monoclinic Al₂Sr₄Ge₂AsP [Pm] / r2SCANh (remark: doubtful) / extinction coefficient at 589 nm 1.075